Q: What does transition-state theory on rev-vdW-DF2//r2SCAN+rVV10 give for the reaction NH2* + benzotriazole → C6H4N3* + NH3 on a-Si₃N₄ with an areal density of 4.3 per nm² for NH₂ and 4.3 per nm² for NH (1.16 nm² cell, gas at 10 Pa) (remark: this method missed its lab check on sticking probabilities; its edge-sharing tetrahedra may be unusually reactive; one patch of a glass that a learned potential made; the saddle may be that of another motion; the slab has a lower form)?
A: The Arrhenius activation energy of the surface reaction starting from the adsorbed state at 250 °C is 1.14 eV, the base-10 logarithm of the unimolecular rate constant from the adsorbed state in s⁻¹ at 250 °C is 1.9, the log10 of the reverse rate constant in s⁻¹ at 250 °C is 4.2 and the log10 of the reaction probability per surface collision at 250 °C is -6.3.

Q: What does transition-state theory on HSE06-D3(BJ)//r2SCAN+rVV10 give for the reaction MoF6 → MoF5* + F* at a full inhibitor layer of trimethoxy(propyl)silane (bound by Si(nPr)(OMe)3 + H* → SiC5H13O2* + CH4O; 2.8 per nm²), less one molecule per cell, on amorphous SiO2 with 4.1 OH per nm² (1.45 nm² cell, gas at 10 Pa) (remark: not checked against measurements; an unconfirmed saddle; one patch of a glass that a learned potential made; the slab has a lower form; with estimated vibrations)?
A: The Arrhenius activation energy of the surface reaction starting from the adsorbed state at 400 °C is 0.93 eV, the base-10 logarithm of the unimolecular rate constant from the adsorbed state in s⁻¹ at 400 °C is 4.1 and the log10(forward TOF / s⁻¹) at 400 °C, without the back reaction is -4.2.